the gas-phase dissociative electron attachment e⁻ + CHF2CF2 → C2F4 + H⁻, parent molecule: 1,1,2,2-tetrafluoroethyl radical
functional: CCSD(T)//ωB97X-D3(BJ)
remark: not checked against measurements
thermochemical threshold energy at 0 K: 1.39 eV

reaction Ru(Me-amd)* → Ru(CH3NC(CH3)NCH2)* + H* on Ru(0001), Me-amd: N,N'-dimethylacetamidinate
functional: harmonic transition-state theory on rev-vdW-DF2
remark: this method missed its lab check on barriers
log10 of the forward rate constant in s⁻¹ (200 °C): 11.2
log10 of the forward rate constant in s⁻¹ (300 °C): 11.4
log10 of the forward rate constant in s⁻¹ (400 °C): 11.5
log10 of the backward rate constant in s⁻¹ (300 °C, per site at unit coverages): 5.7

Ru(CO)5 adsorbed on Ru/Si-terminated CsCl-type RuSi(110)
functional: RPBE//rev-vdW-DF2
remark: the same calculation in rev-vdW-DF2 missed its lab check
adsorption energy (negative if bound): -0.44 eV
formation energy (against Ru(s), CH4(g), H2O(g) and H2(g)): 9.97 eV

the reaction Ti(N(CH3)2)3Cp(g) + 2 Al(CH3)2Cl(g) + 15/2 H2(g) → TiAl(s) + Al(CH3)Cl2(g) + 3 HCN(g) + 11 CH4(g)
functional: optB88-vdW//rev-vdW-DF2
remark: this method missed its lab check, putting depositions too far uphill
electronic reaction energy: -2.23 eV
reaction free energy with each gas at 1 bar (200 °C): -4.92 eV
reaction free energy with each gas at 1 bar (300 °C): -5.60 eV
reaction free energy with each gas at 1 bar (400 °C): -6.25 eV

Ge, cobalt at a substitutional site (CoGe), total spin moment of 0 μB in the +1 charge state and 1 μB in the 0 charge state
functional: DD-r2SCAN
remark: may be a broken-symmetry spin state; one charge would lose its carrier to a band; this level is far from its measurements
transition level above valence band (+1/0): -0.23 eV
transition level below conduction band (+1/0): 0.94 eV
measured: Ge (Fd-3m): defect level above the valence band = 0.081 eV (for Co, donor), defect level below the conduction band = 0.58 eV (for Co, 300 K, donor)

Mo(110)-(2×1) with 0.5 ML of O in threefold hollow sites, F atom (bonded to 3 Mo of the surface) of the adsorbed product of the step WF6 → WF5* + F*, coverage 0.89 × 10¹⁴ cm⁻²
functional: r2SCAN ΔSCF on r2SCAN+rVV10 geometries
remark: not checked against measurements; the product may have lower forms
core-level F 1s binding-energy shift (relative to F bonded to W in gaseous WF6, after adding the adsorbate-free surface's work function): -3.95 eV
initial-state part of the F 1s shift (relative to F bonded to W in gaseous WF6, after adding the adsorbate-free surface's work function): -0.79 eV
final-state (screening) part of the F 1s shift (relative to F bonded to W in gaseous WF6, after adding the adsorbate-free surface's work function): -3.16 eV

w-Zn0.67Mg0.33O with 4.17% Sn and 4.17% compensating vacancies on the cation sublattice, zero external stress, random alloy modelled by one Zn28Mg16Sn2O48 SQS
functional: PBEsol
remark: not checked against measurements
lattice constant a: 3.291 Å
lattice constant c: 5.044 Å

2H-WS2 (P63/mmc), Ge on W's site, in the growth that favours it most, with chemical potentials relative to the elements of -1.2 eV for Ge and -2.74 eV for W
functional: r2SCAN+rVV10 with HSE06 band edges
remark: not checked against measurements
formation energy with Fermi level at valence band top (charge +1): 4.00 eV
formation energy with Fermi level at valence band top (charge 0): 3.87 eV
formation energy with Fermi level at valence band top (charge -1): 4.22 eV
formation energy with Fermi level at valence band top (charge -2): 5.14 eV
formation energy with Fermi level in mid gap: 3.43 eV

a-InGaZnO4 at a low density of 5.53 g/cm³, O atom (neighbours Ga at 1.87 Å (which has 4 O), In at 2.15 Å (5 O), In at 2.19 Å (5 O); 2.86 Å from the defect) at an O vacancy (charge 0; the missing O was bonded to 3 In; nearest metals In at 1.8 Å, In at 2.3 Å, In at 2.3 Å, Ga at 3.6 Å and Zn at 3.6 Å), broadening width 1 eV, energies corrected to reproduce the experimental peak in ZnO
functional: r2SCAN with a full core hole
remark: not checked against measurements; a learned potential made the glass
peak cross-section of the O K-edge absorption (1st of 3 peaks): 0.90 Mb
peak cross-section of the O K-edge absorption (2nd of 3 peaks): 0.66 Mb
peak cross-section of the O K-edge absorption (3rd of 3 peaks): 0.68 Mb

clean Co(0001), reaction [C6H17N2Si]* + Ru(EtCp)2 → EtCp* + [C6H17N2Si]Ru(EtCp)* (Ru(EtCp)2 = bis(ethylcyclopentadienyl)ruthenium) at a full inhibitor layer of bis(dimethylamino)dimethylsilane (bound by SiMe2(NMe2)2 → SiC6H17N2* + ½ H2; 0.7 per nm²), in-plane cell area 1.47 nm²
functional: optB88-vdW//r2SCAN+rVV10
remark: not checked against measurements; from a constrained structure, not a true saddle
transition-state energy (relative to the separated reactants): 1.21 eV
activation barrier (from the adsorbed state): 1.91 eV

β-Si3N4(0001) with respective NH2 and NH surface densities of 6.0 and 6.0 nm⁻², reaction N-H* + SiH2(NEt2)2 → N-SiH(NEt2)2* + H2 (first ligand exchange), A_cell = 1.50 nm²
functional: transition-state theory on HSE06-D3(BJ)//r2SCAN+rVV10
remark: r2SCAN+rVV10 missed its lab check on barriers
log10 of the rate constant of crossing the barrier in s⁻¹ (from the adsorbed state, 100 °C): -5.1
log10 of the rate constant of crossing the barrier in s⁻¹ (from the adsorbed state, 200 °C): -1.5
log10 of the rate constant of crossing the barrier in s⁻¹ (from the adsorbed state, 300 °C): 0.8
log10 of the rate constant of crossing the barrier in s⁻¹ (from the adsorbed state, 400 °C): 2.5

Σ15 (5-12)[11-2] symmetric tilt grain boundary in rock-salt MgO
functional: PBEsol
remark: not checked against measurements
work of separation: 1.63 J/m²

Ruddlesden-Popper Sr2TiO4, (001) film clamped to the lattice of SrMoO3, space group Fmm2
functional: r2SCAN+rVV10
remark: not checked against measurements
strain energy relative to the stress-free cell: 75.6 meV per formula unit
mean in-plane stress (positive if tensile): 5.4 GPa
imposed biaxial strain (positive if tensile): 2.19 %

single Pb adatom on freestanding graphene with a trivacancy (V3), as adsorbed, periodic sheet model with 69 atoms
functional: r2SCAN+rVV10
work function (on the atom's side): 3.87 eV

gaseous GeCl(OH), name: chloro(hydroxo)germanium
functional: ωB97M-V without VV10//ωB97X-D3(BJ)
remark: not checked against measurements
mean static electronic polarizability: 7.46 Å³

chlorinated monoclinic HfO2(-111), with 9.2 Cl per nm², reaction Hf* + 4 Cl* + 4 HBr(g) → Hf vacancy + HfBr4(g) + 4 HCl(g) at a top Hf atom (originally bonded to 4 O and 3 Cl), 1.31 nm² cell
functional: ωB97M-V//r2SCAN+rVV10
remark: r2SCAN+rVV10 missed its lab check on which materials etch; includes the strain of a crowded layer; may include a rearrangement of the surface
overall reaction energy per atom removed: 1.78 eV

amorphous oxide with a metal composition of In:Ga:Zn = 1:2:1, Ga atom (neighbours O at 1.89, 1.90, 1.91, 1.96 and 2.03 Å; nearest metal Zn at 2.87 Å), undefected host, quenched structure no. 2
functional: HSE06 ΔSCF on r2SCAN geometries
remark: not checked against measurements; a learned potential made the glass
core-level Ga 2p binding-energy shift (relative to its element's mean in the defect-free film): -0.07 eV

(210) twin in NiSi (MnP prototype)
functional: r²SCAN
remark: not checked against measurements
work of separation: 3.26 J/m²

gas-phase reaction MoO2F2 + H2 → MoO2HF + HF
functional: transition-state theory on CCSD(T)//PBE0-D3(BJ)
remark: not checked against measurements
log10 of the rate per molecule in s⁻¹ under 100 Pa of the co-reactant (200 °C): -13.5
log10 of the rate per molecule in s⁻¹ under 100 Pa of the co-reactant (300 °C): -10.4
log10 of the rate per molecule in s⁻¹ under 100 Pa of the co-reactant (400 °C): -8.3

the aqueous cleavage of the Al-O bond of AlF2(H2O)-OAl(OH)2(H2O) (a cluster model of Al2O3) by HF2⁻, 3 further explicit waters, etchant at 1 mol/L, a path on which the metal first binds the new group
functional: LC-ωPBE-D3(BJ)/SMD//B3LYP-D4
remark: this method missed its lab check; includes the metal's uptake of water; the metal may hold too few waters; forms with a further bridge, which can be much lower, were left out
Gibbs energy of the reactant complex relative to the separated reactants (25 °C): -8.9 kJ/mol
Gibbs energy of the first transition state relative to the separated reactants (Al-F forms, 25 °C): 6.0 kJ/mol
Gibbs energy of the first intermediate relative to the separated reactants (with the bond whole and a new group other than water on the metal, 25 °C): -48.1 kJ/mol
Gibbs energy of the second transition state relative to the separated reactants (Al-F forms and H transfer, 25 °C): -21.1 kJ/mol
Gibbs energy of the second intermediate relative to the separated reactants (with the bond whole and a new group other than water on the metal, 25 °C): -58.2 kJ/mol
Gibbs energy of the third transition state relative to the separated reactants (Al-O breaks, 25 °C): -27.3 kJ/mol

NiSi2 (Fm-3m), free-standing [100] nanowire (d = 1.66 nm), 90 atoms/cell, cell formula Ni30Si60
functional: PBEsol on rescaled r2SCAN geometries
density of states at the Fermi level: 0.377 states/(eV atom)

ε-TaN(10-11) slab with a layer of C adatoms on its N-terminated surface, slab cell with a surface area of 1.12 nm²
functional: rev-vdW-DF2
remark: not checked against measurements; lies above a mixture of thinner and denser layers in rev-vdW-DF2
mean formation energy per adsorbate (4.5 per nm², against CH4(g) and H2(g)): 2.24 eV
mean formation energy per adsorbate (5.4 per nm², against CH4(g) and H2(g)): 2.41 eV

coherent epitaxial Pd film on V(110)
functional: r2SCAN+rVV10
lower principal misfit strain (positive if stretched) (against its own fcc (111)): -11.7 %
higher principal misfit strain (positive if stretched) (against its own fcc (111)): 8.2 %
biaxial misfit strain (positive if stretched) (against bcc (110) at the same volume per atom): -3.6 %

gas-phase dissociative electron attachment e⁻ + IrMe2 → IrMe⁻ + CH3
functional: B2GP-PLYP-D3(BJ)//ωB97X-D3(BJ)
remark: not checked against measurements; spin-contaminated
thermochemical threshold energy at 0 K: 1.60 eV

Si(100)-(2×1), with one H on each dimer atom, MoO2Cl2 adsorbed on a full inhibitor layer of butylphosphonic acid (bound by BuPO3H2 + H* → PC4H10O3* + H2; 5.1 per nm²), 1.18 nm² cell
functional: optB88-vdW//r2SCAN+rVV10
remark: not checked against measurements
molecular adsorption energy (negative if bound): -0.45 eV

WSi2 (I4/mmm), (100) surface, C11b structure, 16.1 Å slab, with a stepped cut in a cell of 3.21 × 15.60 Å, for the W atom 1.53 Å below the outermost atom
functional: r²SCAN
Bader charge: 0.15 e
shortest W-Si distance: 2.549 Å

free-standing monolayer h-BN with a four-atom hole (one N and its three neighbours) whose 6 rim atoms each carry one H, plus one adsorbed Rh atom
functional: RPBE on r2SCAN+rVV10 geometries
remark: not checked against measurements
barrier to pass through the sheet from where it lands: 0.61 eV
barrier to pass through the sheet from its deepest site: 0.52 eV

gas-phase silylation InCp + SiH4 → In(SiH3) + CpH
functional: CCSD(T)//ωB97X-D3(BJ)
remark: not checked against measurements
reaction enthalpy at 298 K: 163.8 kJ/mol

InAs (F-43m) with Mg on 3.12% of the In sites (5.6×10²⁰ cm⁻³), periodic array of neutral dopants, at the undoped r2SCAN+rVV10 lattice, no spin-orbit coupling
functional: HSE06 on r2SCAN geometries
remark: not checked against measurements
Fermi level below the valence band edge: 0.187 eV
Fermi level below the conduction band edge: 0.622 eV

GaN, interstitial oxygen (O_i), charge -1, spin 1/2, about Cs symmetry, nucleus: N with 4 Ga at 1.83 to 2.27 Å and 1 O at 2.10 Å, with the most spin
functional: r2SCAN on HSE06 geometries
remark: this charge is never the stable one
quadrupole coupling eQVzz/h of ¹⁴N: 3.01 MHz
net spin on the atom (in its Voronoi cell): 0.598 electrons

excess hydrogen atom in a-Pd78Cu6Si16, single cell, lowest-energy site, Pd neighbors at 1.81, 1.83, 1.86 and 2.23 Å
functional: r²SCAN
remark: a lowest site has an imaginary mode, so a lower one may exist; a learned potential made the glass
imaginary vibrational frequency of H in the fixed host (lowest of three modes): 72 cm⁻¹
vibrational frequency of H in the fixed host (middle of three modes): 791 cm⁻¹
vibrational frequency of H in the fixed host (highest of three modes): 911 cm⁻¹

gas-phase dissociative ionization e⁻ + As(OEt) → As⁺ + OEt + 2 e⁻
functional: CCSD(T)//ωB97X-D3(BJ)
remark: not checked against measurements; an atom's spin-orbit lowering may be too small; a structure keeps a stray imaginary mode
thermochemical threshold energy at 0 K: 12.45 eV